DFT results

When cubic dicesium plutonium hexachloride (No. 225) is calculated with r2SCAN+rVV10, the nearest neighbours (Pu–Cl) is 2.59 Å and the nearest neighbours (Cs–Cl) is 3.70 Å.
When rhombohedral lithium copper manganese oxide (Li₃Cu₃MnO₈) (No. 166) is calculated with r2SCAN+U, the nearest neighbours (Mn–O) is 1.89 Å, the nearest neighbours (Cu–O) is 1.98 Å and the nearest neighbours (Li–O) is 2.11 Å.
When monoclinic LaPdCu intermetallic (No. 12) is calculated with r2SCAN meta-GGA, the nearest neighbours (Cu–Cu) is 2.47 Å, the nearest neighbours (Pd–Cu) is 2.58 Å and the nearest neighbours (La–Pd) is 3.06 Å.
When monoclinic P₂Se (No. 11) is calculated with r2SCAN+rVV10, the nearest neighbours (P–P) is 2.25 Å and the nearest neighbours (P–Se) is 2.32 Å.
We ran r2SCAN meta-GGA on hexagonal Mg₅Au intermetallic (No. 189) and found that its nearest neighbours (Mg–Mg) is 2.91 Å and its nearest neighbours (Mg–Au) is 2.96 Å.
We ran r2SCAN+U on monoclinic strontium titanium molybdenum oxide (Sr₂TiMoO₆) (No. 14) and found that its nearest neighbours (Ti–O) is 1.93 Å, its nearest neighbours (Mo–O) is 1.99 Å and its nearest neighbours (Sr–O) is 2.58 Å.
When TlSr2Nb3O10 (P4/mmm) is calculated with r2SCAN meta-GGA, the nearest neighbours (Nb–O) is 1.76 Å, the nearest neighbours (Sr–O) is 2.62 Å and the nearest neighbours (Tl–O) is 3.14 Å.
When Tl3CeBi2Se6 (C2/m) is calculated with r2SCAN+rVV10, the nearest neighbours (Bi–Se) is 2.94 Å, the nearest neighbours (Ce–Se) is 2.98 Å and the nearest neighbours (Tl–Se) is 3.26 Å.
When triclinic C₁₅H₁₀BrFO₂S (No. 2) is calculated with r2SCAN+rVV10, the nearest neighbours (C–H) is 1.08 Å, the nearest neighbours (C–F) is 1.35 Å, the nearest neighbours (C–O) is 1.36 Å, the nearest neighbours (C–C) is 1.37 Å, the nearest neighbours (O–S) is 1.50 Å and the nearest neighbours (C–Br) is 1.90 Å.
We ran r2SCAN meta-GGA on tetragonal Sb₂O₂Se (No. 139) and found that its nearest neighbours (Sb–O) is 2.25 Å and its nearest neighbours (Sb–Se) is 3.19 Å.
When tetragonal sodium molybdenum oxide (Na₄MoO₅) (No. 79) is calculated with r2SCAN meta-GGA, the nearest neighbours (Mo–O) is 1.79 Å and the nearest neighbours (Na–O) is 2.27 Å.
We ran r2SCAN meta-GGA on tetragonal LaAg₄Al₈ intermetallic (No. 139) and found that its nearest neighbours (Al–Al) is 2.66 Å, its nearest neighbours (Ag–Al) is 2.69 Å and its nearest neighbours (La–Al) is 3.26 Å.
We ran r2SCAN+rVV10 on rhombohedral rubidium yttrium uranium selenide (Rb₃Y₃USe₈) (No. 166) and found that its nearest neighbours (U–Se) is 2.86 Å, its nearest neighbours (Y–Se) is 2.87 Å and its nearest neighbours (Rb–Se) is 3.42 Å.
We ran r2SCAN meta-GGA on orthorhombic BaCuAl₂ intermetallic (No. 63) and found that its nearest neighbours (Cu–Al) is 2.49 Å and its nearest neighbours (Ba–Cu) is 3.43 Å.
We ran r2SCAN meta-GGA on CoSF (P2/m) and found that its nearest neighbours (Co–F) is 2.06 Å and its nearest neighbours (S–S) is 2.13 Å.
We ran r2SCAN+rVV10 on orthorhombic bismuth copper hafnium sulfide (Bi₂CuHfS₅) (No. 36) and found that its nearest neighbours (Cu–S) is 2.27 Å, its nearest neighbours (Hf–S) is 2.44 Å and its nearest neighbours (Bi–S) is 2.66 Å.
We ran r2SCAN meta-GGA on Sr3CaRh8 (R3m) and found that its nearest neighbours (Rh–Rh) is 2.67 Å, its nearest neighbours (Ca–Rh) is 3.13 Å and its nearest neighbours (Sr–Rh) is 3.13 Å.
We ran r2SCAN meta-GGA on tetragonal La₅Ru₂Sn intermetallic (No. 140) and found that its nearest neighbours (La–Ru) is 2.84 Å and its nearest neighbours (La–Sn) is 3.46 Å.
We ran r2SCAN meta-GGA on Er2(SO4)3 (Pbcn) and found that its nearest neighbours (S–O) is 1.47 Å and its nearest neighbours (Er–O) is 2.19 Å.
We ran r2SCAN+rVV10 on Ba6AsP2S (P21/c) and found that its nearest neighbours (Ba–S) is 3.05 Å, its nearest neighbours (Ba–As) is 3.14 Å and its nearest neighbours (Ba–P) is 3.26 Å.
We ran r2SCAN+U on rhombohedral silver nickel fluoride (AgNiF₃) (No. 167) and found that its nearest neighbours (Ni–F) is 2.01 Å and its nearest neighbours (Ag–F) is 2.40 Å.
We ran r2SCAN meta-GGA on rhombohedral MnCo₄Ga₃ intermetallic (No. 166) and found that its nearest neighbours (Co–Ga) is 2.42 Å and its nearest neighbours (Mn–Co) is 2.49 Å.
We ran r2SCAN meta-GGA on monoclinic Pd₃AuBi intermetallic (No. 11) and found that its nearest neighbours (Pd–Au) is 2.79 Å and its nearest neighbours (Pd–Bi) is 2.86 Å.
We ran r2SCAN+rVV10 on orthorhombic potassium calcium indium antimonide (K₂CaInSb₂) (No. 72) and found that its nearest neighbours (In–Sb) is 3.09 Å, its nearest neighbours (Ca–Sb) is 3.12 Å and its nearest neighbours (K–Sb) is 3.57 Å.